{"formula": "2H-CuO2Y", "case": "+2.4% biaxial strain parallel to (10-10), zero out-of-plane strain", "xc": "evGW0@r2SCAN", "computed direct gap E_g,dir [eV]": 4.031}
{"formula": "PtGe3S4", "sg": "Pmmm", "xc": "PBEsol+SOC", "N(E) within ~0.2 eV of E_F [states/eV per atom]": 0.346}
{"formula": "Ba4LiNb3O12", "sg": "Im-3m", "xc": "GW (G0W0@r2SCAN)", "computed energy gap [eV]": 4.1}
{"formula": "C16H14IN3Te2", "sg": "P1", "xc": "r2SCAN+rVV10", "remark": "doubtful: the cell isn't fully relaxed", "directionally averaged hole effective mass (harmonic mean) [mₑ]": 2.476}